crystal  symmetry  system  theory  result
monoclinic sodium hexafluorocobaltate (Na₃CoF₆)  P2₁/c  nonmagnetic calculation  r2SCAN+U  density ρ 3.45 g/cm3
tetragonal RbAuBr₂ (rubidium gold bromide)  I4̄2m  -  r2SCAN+rVV10  density ρ 5.58 g/cm3; decomposition energy (negative if stable) 43 meV atom⁻¹; energy of cohesion 2.96 eV atom⁻¹
tetragonal Lu₄Ni₂B₃C₄  I4/mmm  -  r²SCAN  density ρ 9.49 g/cm3; decomposition energy (negative if stable) -8 meV atom⁻¹; energy of cohesion 6.47 eV atom⁻¹; density of states at the Fermi level 0.32 per eV per atom
monoclinic MgV₂F₆ (magnesium vanadium fluoride)  P2  -  PBE  density ρ 3.68 g/cm3; decomposition energy (negative if stable) 90 meV atom⁻¹; energy of cohesion 4.92 eV atom⁻¹
monoclinic ordered Y₂MgSe₁.₅S₂.₅  Cm  -  r²SCAN  density ρ 3.67 g/cm3; energy of cohesion 5.13 eV atom⁻¹
cubic Ba₂ZnReO₆ (barium zinc rhenium oxide)  Fm3̄m  -  r²SCAN  density ρ 7.77 g/cm3; decomposition energy (negative if stable) 3 meV atom⁻¹; energy of cohesion 5.41 eV atom⁻¹
wolframite-type magnesium molybdate  -  -  PBE  density ρ 4.54 g/cm3; decomposition energy (negative if stable) 47 meV atom⁻¹; energy of cohesion 5.66 eV atom⁻¹
monoclinic FeThI₅Br  Cc  -  r2SCAN+U  density ρ 4.88 g/cm3; decomposition energy (negative if stable) 20 meV atom⁻¹
calcite-type vanadium(III) borate  R3̄c  -  PBE  density ρ 4.01 g/cm3; decomposition energy (negative if stable) 28 meV atom⁻¹; energy of cohesion 6.50 eV atom⁻¹; density of states at the Fermi level 0.39 per eV per atom
rhombohedral Cs-Tl-Sn compound Cs₃TlSn₄  R3m  -  PBE  density ρ 4.20 g/cm3; decomposition energy (negative if stable) 65 meV atom⁻¹; energy of cohesion 2.30 eV atom⁻¹
monoclinic TlW₂ReTe₃ (thallium tungsten rhenium telluride)  P2₁/m  nonmagnetic calculation  r²SCAN  density ρ 10.14 g/cm3; energy of cohesion 4.72 eV atom⁻¹; density of states at the Fermi level 0.515 per eV per atom
tetragonal LaRuCuP₂ (lanthanum ruthenium copper phosphide)  P4/nmm  nonmagnetic calculation  r²SCAN  density ρ 6.95 g/cm3; energy of cohesion 5.19 eV atom⁻¹; density of states at the Fermi level 0.37 per eV per atom